## Ti6GaAsH2 in P4/mmm
a learned potential, on a structure that the potential relaxed and DFT didn't results
equilibrium volume V_0 from ML force field relaxation only (no DFT relaxation): 12.96 Å³/atom
MLIP formation energy (MLIP-relaxed structure, no DFT relaxation): -0.463 eV per atom
ML-potential decomposition energy (negative if stable, structure relaxed by the potential and not by DFT): 93 meV per atom

## In2Se2Cl in R3m
a learned potential, on a structure that the potential relaxed and DFT didn't results
equilibrium volume V_0 from ML force field relaxation only (no DFT relaxation): 25.22 Å³/atom
MLIP formation energy (MLIP-relaxed structure, no DFT relaxation): -0.712 eV per atom
ML-potential decomposition energy (negative if stable, structure relaxed by the potential and not by DFT): 139 meV per atom

## Cs2PdTe2 in Pbam
a learned potential, on a structure that the potential relaxed and DFT didn't results
equilibrium volume V_0 from ML force field relaxation only (no DFT relaxation): 36.39 Å³/atom
MLIP formation energy (MLIP-relaxed structure, no DFT relaxation): -0.960 eV per atom
ML-potential decomposition energy (negative if stable, structure relaxed by the potential and not by DFT): -29 meV per atom

## NiSiTe in R-3m
a learned potential, on a structure that the potential relaxed and DFT didn't results
equilibrium volume V_0 from ML force field relaxation only (no DFT relaxation): 18.05 Å³/atom
MLIP formation energy (MLIP-relaxed structure, no DFT relaxation): -0.278 eV per atom
ML-potential decomposition energy (negative if stable, structure relaxed by the potential and not by DFT): 57 meV per atom

## neodymium bismuth oxide Nd6Bi2O7 in P-4m2
a learned potential, on a structure that the potential relaxed and DFT didn't results
equilibrium volume V_0 from ML force field relaxation only (no DFT relaxation): 19.82 Å³/atom
MLIP formation energy (MLIP-relaxed structure, no DFT relaxation): -3.128 eV per atom
ML-potential decomposition energy (negative if stable, structure relaxed by the potential and not by DFT): 52 meV per atom

## Nb2VO4 in Pnnm
a learned potential, on a structure that the potential relaxed and DFT didn't results
equilibrium volume V_0 from ML force field relaxation only (no DFT relaxation): 11.05 Å³/atom
MLIP formation energy (MLIP-relaxed structure, no DFT relaxation): -2.386 eV per atom
ML-potential decomposition energy (negative if stable, structure relaxed by the potential and not by DFT): 77 meV per atom

## hafnium tantalum zinc boride HfTaZnB6 in P6mm
a learned potential, on a structure that the potential relaxed and DFT didn't results
equilibrium volume V_0 from ML force field relaxation only (no DFT relaxation): 9.46 Å³/atom
MLIP formation energy (MLIP-relaxed structure, no DFT relaxation): -0.480 eV per atom
ML-potential decomposition energy (negative if stable, structure relaxed by the potential and not by DFT): 130 meV per atom

## hafnium aluminum silicide HfAlSi in Cmcm
a learned potential, on a structure that the potential relaxed and DFT didn't results
equilibrium volume V_0 from ML force field relaxation only (no DFT relaxation): 16.91 Å³/atom
MLIP formation energy (MLIP-relaxed structure, no DFT relaxation): -0.504 eV per atom
ML-potential decomposition energy (negative if stable, structure relaxed by the potential and not by DFT): 73 meV per atom

## lithium rhodium silicide Li2Rh3Si5 in Ibam
a learned potential, on a structure that the potential relaxed and DFT didn't results
equilibrium volume V_0 from ML force field relaxation only (no DFT relaxation): 14.77 Å³/atom
MLIP formation energy (MLIP-relaxed structure, no DFT relaxation): -0.527 eV per atom
ML-potential decomposition energy (negative if stable, structure relaxed by the potential and not by DFT): 70 meV per atom

## DyYbMg4Zn2 intermetallic in P-4m2
a learned potential, on a structure that the potential relaxed and DFT didn't results
equilibrium volume V_0 from ML force field relaxation only (no DFT relaxation): 21.77 Å³/atom
MLIP formation energy (MLIP-relaxed structure, no DFT relaxation): -0.130 eV per atom
ML-potential decomposition energy (negative if stable, structure relaxed by the potential and not by DFT): 63 meV per atom

## lanthanum boride La2B5 in P4/mbm
a learned potential, on a structure that the potential relaxed and DFT didn't results
equilibrium volume V_0 from ML force field relaxation only (no DFT relaxation): 14.36 Å³/atom
MLIP formation energy (MLIP-relaxed structure, no DFT relaxation): -0.484 eV per atom
ML-potential decomposition energy (negative if stable, structure relaxed by the potential and not by DFT): 59 meV per atom

## copper gold sulfide CuAu5S4 in I-4
a learned potential, on a structure that the potential relaxed and DFT didn't results
equilibrium volume V_0 from ML force field relaxation only (no DFT relaxation): 23.00 Å³/atom
MLIP formation energy (MLIP-relaxed structure, no DFT relaxation): 0.152 eV per atom
ML-potential decomposition energy (negative if stable, structure relaxed by the potential and not by DFT): 203 meV per atom